First-principles data

Formula & Symmetry & System & Functional & Result \\
\hline
Co4Fe4Pt & Imm2 & - & DFT-PBEsol & net magnetization 1.88 μ_B/atom \\
Pt4Ta (001) & I4/m & film 11.7 angstroms in thickness & DFT-r2SCAN & mean nearest-neighbor separation 2.708 angstrom; film thickness measured between the outermost atomic centers 9.732 angstrom; separation of the closest pair of atoms 2.635 angstrom \\